r2SCAN+U predicts that YMnFeO4 (R3m) has a maximum local magnetic moment of 4.04 μ_B, a magnetic polarization J of 0.00 T and a magnetic energy difference ΔE = E_other − EFM (lowest-energy other order) of -128 meV per magnetic atom.
r2SCAN predicts that Eu2Si (Pnma) has a maximum local magnetic moment of 6.88 μ_B, a magnetic polarization J of 1.86 T, an absolute value of the spin polarization at EF of 100 % and a magnetic energy difference ΔE = E_other − EFM (lowest-energy other order) of 16 meV per magnetic atom.
r2SCAN+U+rVV10 gives CoCa2O2Br2 (I4/mmm) a maximum local magnetic moment of 2.44 μ_B, a magnetic polarization J of 0.00 T and a magnetic energy difference ΔE = E_other − EFM (lowest-energy other order) of -120 meV per magnetic atom.
r2SCAN gives AlPtMn (P63/mmc) a maximum local magnetic moment of 3.96 μ_B, a magnetic polarization J of 1.05 T, an absolute value of the spin polarization at EF of 1 % and a magnetic energy difference ΔE = E_other − EFM (lowest-energy other order) of 5 meV per magnetic atom.